Calculations on K2CdPbO4 (space group P2/m) with SevenNet-l3i5 (machine-learned potential) yield a polycrystalline shear modulus in the Voigt-Reuss-Hill approximation of 30.69 GPa, a Young's modulus (Voigt–Reuss–Hill average) of 79.78 GPa, a polycrystalline Poisson's ratio ν (Hill average) of 0.300, a longitudinal wave velocity of the polycrystalline aggregate of 4.253 km s⁻¹, a transverse wave speed cT in a polycrystalline solid of 2.275 km s⁻¹ and a Debye characteristic temperature from elastic data of 299.2 K. Calculations on rhombohedral Fr₂BaPbF₆ (space group R3) with PET-MAD-S 1.6 (machine-learned potential) yield a volume per atom of 24.2 Å³ per atom. With DFT-r2SCAN, we obtain for tetragonal Mg₂SnSiN₄ (space group I-42m) (pressurized to 10 GPa) a unit-cell parameter a of 4.436 Å, a c-axis length of 9.288 Å, a D_calc of 4.569 g/cm3, a ⟨dNN⟩ of 1.850 Å, a shortest Si nearest-neighbour distance of 1.742 Å and a maximum first-shell bond length around silicon of 1.742 Å. With DFT-r2SCAN, we obtain for tetragonal BeZnS₂ (space group P-4m2) (uniaxially strained by +3% along [001]) a volume per atom of 17.1 Å³ per atom. With DFT-r2SCAN, we obtain for hexagonal TiSi₂C₃ (space group P6₃mc) (under uniaxial strain of +3% in the [0001] direction, other dimensions fixed) a strain energy Es of 13.15 meV atom⁻¹ and an applied uniaxial stress (σ > 0 for tension) of 12.34 GPa. Calculations on orthorhombic SnGeSeTe (space group Pmn2₁) with DFT-HSE06 yield a calculated direct gap Eg,dir of 1.042 eV. With DFT (LDA), we obtain for ZrPd2Si2 (space group I4/mmm) a volume per atom of 15.2 Å³ per atom. Calculations on tetragonal CoIrAg (space group I4mm) with PET-OMat-S (machine-learned potential) yield a polycrystalline shear modulus in the Voigt-Reuss-Hill approximation of 68.93 GPa, a Young's modulus (Voigt–Reuss–Hill average) of 178.8 GPa, an elastic constant C11 of 272.7 GPa, an elastic constant C12 of 60.37 GPa, an elastic constant C13 of 117.1 GPa and an elastic constant C33 of 188.4 GPa.